Mn2SiO4 (space group Fd-3m); PBE; net moment 0.0 μB per atom
EuIr$_{2}$P$_{2}$ (space group P4/nmm); r2SCAN; net moment 0.0 μB per atom
Li$_{4}$Ca(BO$_{3}$)$_{2}$ (space group Pnnm); r2SCAN; net moment 0.0 μB per atom
NbI$_{2}$Br$_{2}$ (space group Immm); r2SCAN+D4; net moment 0.0 μB per atom
Pt$_{5}$InSi (space group P4/mmm); r2SCAN; net moment 0.0 μB per atom
ErSF (space group P4/nmm); PBE (remark: 4f moments left out); net moment 0.0 μB per atom
K$_{3}$I$_{2}$BrF$_{10}$ (space group Cmmm); PBE; net moment 0.0 μB per atom
BaCrPa2CN4 (space group Immm); r2SCAN; net moment 0.2 μB per atom
rock-salt MnSe; r2SCAN; net moment 0.0 μB per atom
kesterite Cu$_{2}$ZnSnS$_{4}$; PBE; net moment 0.0 μB per atom
CsGaCl4 (space group I41/a); r2SCAN+rVV10; net moment 0.0 μB per atom
CuMg4O5 (space group C2/m); r2SCAN+rVV10; net moment 0.0 μB per atom
LiFeCoGe (space group F-43m); r2SCAN; net moment 1.0 μB per atom
GaMoO$_{3}$ (space group R-3); r2SCAN; net moment 0.0 μB per atom
BaB$_{2}$O$_{4}$ (space group Aea2); r2SCAN; net moment 0.0 μB per atom
PdPtZn$_{2}$Sb$_{2}$ (space group P-4m2); r2SCAN; net moment 0.0 μB per atom